low-density amorphous InGaZnO4 (4.75 g/cm³), Ga atom (bonded to 4 O; 3.60 Å from the defect) at an O vacancy holding one H (charge -1; as H on metal; the missing O was bonded to 2 In and 1 Zn; nearest metals In at 2.1 Å, In at 2.1 Å, Zn at 2.2 Å, Zn at 2.7 Å and Zn at 3.6 Å) | HSE06 on r2SCAN geometries (remark: such values missed their lab check; a learned potential made the glass; metals trap two of the electrons, and in HSE06 such forms are almost never as stable as charge +1) | quadrupole coupling C_Q of ⁷¹Ga: 22.4 MHz
amorphous Ga2O3, Ga atom (bonded to 4 O; 3.92 Å from the defect) at an O vacancy (charge 0; the missing O was bonded to 4 Ga; nearest metals Ga at 1.5 Å, Ga at 1.8 Å, Ga at 2.3 Å, Ga at 2.3 Å and Ga at 3.4 Å) | HSE06 on r2SCAN geometries (remark: such values missed their lab check; a learned potential made the glass) | quadrupole coupling C_Q of ⁷¹Ga: -18.4 MHz